First-principles data

PBE0-D3(BJ) predicts that gaseous Fe(iPr-fmd)3 (iPr-fmd: N,N'-diisopropylformamidinato) (remark: a ground state's spin is unsure) has an energy of the doublet relative to the sextet of 49.1 kJ/mol and an energy of the quartet relative to the sextet of 62.0 kJ/mol.
PBE0-D3(BJ) predicts that gaseous MnCp2 (remark: a ground state's spin is unsure) has an energy of the doublet relative to the sextet of 27.9 kJ/mol.